RPBE run on in-plane diffusion of Fe in the Σ = 7 (321)[-111] symmetric tilt grain boundary of Al (fcc) (remark: the same calculation in r2SCAN missed its lab check; metastable, as the host can rebuild around the defect) finished: migration energy of the substitutional iron–aluminum vacancy complex along [-111] = 1.17 eV, migration energy of the substitutional iron–aluminum vacancy complex along [1-45] = 1.17 eV
r2SCAN on HSE06 geometries run on HfO2 (Pca21), Al on Hf's site next to F on O's site, charge +1, spin 1/2, on the O site with 3 Hf at a mean 2.10 Å, about C1 symmetry, nucleus: Al with 5 O at 1.88 to 1.98 Å, part of the defect, 1.89 Å from the atom with the most spin (remark: a lower, rearranged state exists; the electron may be partly the host's own; the isotropic part lacks core polarization) finished: isotropic component of the aluminum-27 hyperfine interaction = -31.1 MHz, ²⁷Al dipolar hyperfine coupling b (A∥ = a_iso + 2b) = 0.61 MHz
HSE06 on r2SCAN geometries run on amorphous Ga-Zn-O with Ga:Zn = 1:2, O atom (bonded to 2 Ga and 1 Zn; 2.71 Å from the defect) at an O vacancy holding two H (charge +2; as one H on metal and a hydroxyl; the missing O was bonded to 1 Ga and 3 Zn; nearest metals Ga at 1.7 Å, Zn at 2.1 Å, Zn at 2.3 Å, Zn at 2.9 Å and Ga at 3.4 Å) (remark: such values missed their lab check; a learned potential made the glass) finished: ¹⁷O quadrupolar coupling constant C_Q = 5.57 MHz
rev-vdW-DF2 run on NH3 adsorbed on Al/Ni-terminated NiAl(110) precovered with 6.4 NH per nm², 0.94 nm² cell (remark: this method missed its lab check on clean surfaces; the surface itself rearranges) finished: surface binding energy of the adsorbate, Eb (negative if bound) = -0.59 eV, coverage-induced change in adsorption energy from the clean surface (positive if weaker) = 0.29 eV
DFT (LDA) run on bilayer of GaSe-type GaInS2 (S-Ga-In-S from the bottom) on SnS2 in AbC AccA stacking, site order bottom to top, uppercase = anion, coherently strained layers (remark: not checked against measurements) finished: spacing of the atomic planes bounding the van der Waals gap = 2.895 Å, out-of-plane potential difference (top minus bottom, in vacuum) = -308.4 mV, ω_shear (rigid layers) = 18.4 cm-1, layer-breathing mode (LBM) frequency for rigid layers = 31.9 cm-1
hybrid DFT (HSE06) run on β-gallium oxide, Rh replacing Ga, 6-fold O-coordinated Ga site, mean distance 2.00 Å, total magnetic moment 2 μB for q = +2 and 1 μB for q = +1 finished: charge-state transition level (+2/+1) referenced to the VBM = 0.32 eV, charge-state transition level (+2/+1) under the CBM = 3.89 eV
r2SCAN+rVV10 run on Mg-doped zinc-blende BeO (50% of cations replaced), zero pressure, one Be24Mg24O48 SQS finished: V per cation = 18.18 Å3
PBEsol + transition-state theory with r2SCAN vibrations run on Al-Re compound Al6Re (Cmcm, No. 63), Re-rich by 0.2 at.% (remark: the same calculation in r2SCAN missed its lab check on diffusion in compounds; a lower path may exist) finished: diffusion activation energy Q in the a direction at 300 °C for net transport of entire formula units (not tracer diffusion) = 2.32 eV, log10 Da of whole formula units (Da in cm²/s, net transport along a, not tracer) at 100 °C = -33.1, log10 Da of whole formula units (Da in cm²/s, net transport along a, not tracer) at 300 °C = -22.2, log10 Da of whole formula units (Da in cm²/s, net transport along a, not tracer) at 400 °C = -19.1
r2SCAN on HSE06 geometries run on monoclinic zirconia, N–Y complex (N(O)–Y(Zr)), charge +1, spin 1/2, on the O site with 3 Zr at a mean 2.09 Å, about C1 symmetry, nucleus: Zr with 7 O at 2.04 to 2.30 Å, 3.14 Å from the atom with the most spin (remark: the isotropic part is numerically unsure by about 3 MHz; the isotropic part lacks core polarization; in a test radical the isotropic part was over 25% off the all-electron value) finished: a_iso(⁹¹Zr) = -16.1 MHz
hybrid DFT (HSE06) run on V_Si plus added H close to the interface between HfO2 and Si(001), d = 3.1 Å into Si, interface 1: upper Si(001)/HfO2 (remark: one site in one model; shallow levels aren't counted; the passivant doesn't stay bonded at the defect; includes a wider rearrangement of the stack; its rebonding leaves an atom further out short of a bond; the defect moves or rebonds away from this site; its depth differs with its charge) finished: equilibrium charge state at EF = E_VBM of Si = 3 e, equilibrium defect charge for the Fermi level at EC of Si = -1 e
RPBE//rev-vdW-DF2 run on the reaction HCOOH* → CHOH* + O* on Ir(111) precovered with 1.9 (MeCp) per nm², 1.61 nm² cell (remark: the clean surface's cell may differ in width) finished: transition-state destabilization relative to the clean surface, both energies referenced to the gas (positive = less stable) = 0.12 eV
DFT (r2SCAN) run on aluminum nitride, Ge–Zr complex (Ge(Al)–Zr(Al)), charge-state-specific ground-state geometry (remark: the pair may not be bound; not checked against measurements) finished: trace of the relaxation volume tensor for q = +2, EF at the VBM = 9.9 Å3, V_rel (q = +2, EF = CBM) = 23.4 Å3, strain derivative of the defect formation energy, dE_f/dε, for biaxial tension in the (001) plane, q = +2, EF at the VBM = -48 meV/%, strain derivative of the defect formation energy for uniaxial stress along [100] (tensile strain positive), charge state +2, EF at the VBM, minimum over defect orientations = -28 meV/%, max. dE_f/dε over orientations (uniaxial stress ∥ [100], tensile ε > 0, q = +2, EF = E_VBM) = -11 meV/%
HISS + one-dimensional multiphonon theory with HSE06 coupling run on C-type yttrium oxide, Y vacancy, 6-fold O-coordinated Y site, mean distance 2.28 Å, total magnetic moment 1 μB for q = -2 and 0 μB for q = -3 (remark: one charge is never the lowest (negative U); the host also self-traps holes; from an extrapolated curve; near or past the s-wave limit, so it only shows fast capture; such values missed their lab check badly, and real capture can be far faster) finished: σp (direct multiphonon, 300 K, q = -3) = 6.6e-15 cm²
rev-vdW-DF2 run on Langmuir–Hinshelwood step Me-amd* + O* → CH3NC(CH3)NCH2* + OH* on Cu(111), Me-amd: N,N'-dimethylacetamidinate (remark: this method missed its lab check) finished: energy barrier measured from the isolated adsorbed reactants = 0.86 eV
optB86b-vdW run on bilayer of GaSe-type GaInS2 (S-In-Ga-S from the bottom) on GaSe in AbbA BccB stacking, site order bottom to top, uppercase = anion, coherently strained layers (remark: not checked against measurements; sensitive to the choice of valence shells) finished: spacing of the atomic planes bounding the van der Waals gap = 3.101 Å
ωB97M-V/SMD//B3LYP-D4 run on fourth transition state in the aqueous cleavage of the Si-O bond of Si-OH at a corner of the cube Si8O12, whose other corners bear H (a cluster model of SiO2) by water, 3 further explicit waters, in pure water, associative path; at this point: Si-O breaks finished: Wiberg bond index of the Si–O bond to the leaving group = 0.22, IAO charge on the central Si atom = 1.91 e, q_IAO(leaving O) = -0.75 e
DFT (LDA) run on Mn-doped wurtzite ZnO with Mn on 25% of cation sites, unstressed, one Zn36Mn12O48 SQS, uniform polarity inversion across the flat-layer hexagonal state (remark: not checked against measurements; an electronic state is unsure; a structure has almost no gap, so the k-mesh may be too coarse) finished: polarisation switching barrier = 99.1 meV per formula unit, energy of the switched state relative to the initial state, with the dopant sites unchanged = -0.1 meV per formula unit
rev-vdW-DF2 run on reaction Ti(N(CH3)2)3Cp(g) + 2 SiH3Cl(g) → TiSi2(s) + CpH(g) + 3 CH3NCH2(g) + 3 H2(g) + 2 HCl(g) (remark: this method missed its lab check, putting depositions too far uphill) finished: electronic energy of reaction = 5.39 eV, reaction free energy at 200 °C with each gas at 1 bar = 0.92 eV, reaction free energy at 300 °C with each gas at 1 bar = 0.11 eV, reaction free energy at 400 °C with each gas at 1 bar = -0.70 eV
r2SCAN+rVV10 run on clean Ta(110) surface, O atom (bonded to C, and to 3 Ta of the surface; one of 4 alike) of intact adsorbed Mo(CO)6, areal coverage of 0.81 per square nanometer finished: d_O-C = 1.39 Å, minimum O–Ta bond distance to the substrate = 2.23 Å, longest O–Ta bond length to the surface = 2.28 Å, Δz above the uppermost heavy atom of the adsorbate-free surface = 1.5 Å
DFT (r2SCAN) run on rhenium (P63/mmc, No. 194), pure shear stress on the (0001) plane in the [1-100] direction (remark: in r2SCAN the structure is unstable, or nearly so, even before it's strained) finished: ε⊥ (normal to the slip plane) at shear strain γ = 1.4% = 0.0 %, ε⊥ (normal to the slip plane) at shear strain γ = 3.5% = 0.1 %, ε⊥ (normal to the slip plane) at shear strain γ = 5.2% = 0.2 %, ε⊥ (normal to the slip plane) at shear strain γ = 6.1% = 0.2 %, ε⊥ (normal to the slip plane) at shear strain γ = 7% = 0.2 %, ε⊥ (normal to the slip plane) at shear strain γ = 7.9% = 0.2 %
harmonic transition-state theory on RPBE//rev-vdW-DF2 run on SiH3CH3* dissociation into SiH2CH3* and H* on the Si-terminated (112) surface of tetragonal WSi2 with 6.4 preadsorbed Br atoms per nm², slab area 1.24 × 10⁻¹⁴ cm² per cell (remark: the layer has a lower arrangement that the search missed; the surface itself rearranges) finished: log10 of the reactive sticking probability at 300 °C, assuming no blocking by the layer = -20.7
DFT-PBEsol run on Ca/Nb co-substituted Pca2₁ HfO2 (Ca on 6.25% of cation sites, Nb on 12.5% of cation sites), zero pressure, one Hf26Nb4Ca2O64 SQS (remark: linear only in small fields) finished: mean static relative permittivity at constant strain = 26.1, static dielectric tensor component ε11 at fixed strain, with 1 along the long axis a = 22.1, b-axis static k value at fixed strain = 30.8, static dielectric constant parallel to the polarization axis c at constant strain = 25.2
hybrid DFT (HSE06) run on alpha-alumina, Mn replacing Al, charge -1, spin 5/2, about C3 symmetry, nucleus: Mn with 6 O at 1.99 to 2.21 Å, part of the defect and with the most spin (remark: transition-metal guests' couplings missed their lab check; the orbital term is left out, and may be large) finished: lowest-magnitude ⁵⁵Mn principal HFCC Aii = -146 MHz, intermediate-magnitude principal value of the ⁵⁵Mn hyperfine tensor = -146 MHz, A(⁵⁵Mn) principal value of largest magnitude = -150 MHz, core-polarisation part of the ⁵⁵Mn Fermi contact term = -232 MHz
rev-vdW-DF2 run on Sb substituting for Bi in free-standing monolayer BiOCl (remark: such values missed their lab check) finished: charge-state transition level (0/-2) referenced to the VBM = 3.58 eV, charge-state transition level (0/-2) under the CBM = -0.83 eV, charge-state transition energy E(0/-2) on the absolute vacuum scale = -4.08 eV, charge-state transition level (+2/0) referenced to the VBM = 0.38 eV, charge-state transition level (+2/0) under the CBM = 2.37 eV, charge-state transition energy E(+2/0) on the absolute vacuum scale = -7.28 eV